Formula; Case; Method; Remark; Hf-177 isotropic HFCC [MHz]; Dipolar ¹⁷⁷Hf hyperfine coupling constant T (A∥ = a_iso + 2T) [MHz]
m-HfO₂; pair made of a tin-on-hafnium substitution and an yttrium-on-hafnium substitution (SnHf–YHf), charge 0, spin 1/2, about C1 symmetry, nucleus: Hf with 7 O at 2.00 to 2.32 Å, 2.16 Å from the atom with the most spin; r²SCAN on HSE06 geometries; the isotropic part lacks core polarization; -20.3; 1.12